Computed values

## TaAlB(001) (Cmcm, orthorhombic), thickness t = 7.7 Å
v2-sregTM results
work function: 4.20 eV

## V3Cu (Cmmm), (010) surface, 9.7 Å film
DFT (LDA) results
remark: doubtful: it includes the strain energy of another functional's geometry
surface energy: 2.66 J/m2